First-principles data

Task: estimate the r2SCAN result for RhCu2Al4 [Cmmm].
Answer: electronic DOS in a window of about ±0.2 eV centered on the Fermi energy 0.228 states/eV per atom

Task: estimate the HSE06 result for HgZn3SSe3 [Cm].
Answer: calculated min. direct gap 1.551 eV

Q: What does PET-OMat-S (machine-learned potential) give for gamma-trigermanium tetranitride [Fd-3m] (+3% uniaxial strain along [111], other dimensions held)?
A: The strain energy is 13.47 meV per atom and the uniaxial stress (+ tensile, − compressive) is 13.65 GPa.

Task: estimate the PBEsol+SOC result for Ti2PtS4Se2 [P3m1].
Answer: electronic DOS in a window of about ±0.2 eV centered on the Fermi energy 0.239 states/eV per atom